| Compound | Case | Functional | ΔE_sub [eV] |
|---|---|---|---|
| rhombohedral yttrium oxide chloride | substitutional Br impurity at the Cl site, 1-in-8 replacement | r²SCAN+D3(BJ)-ATM | 0.47 |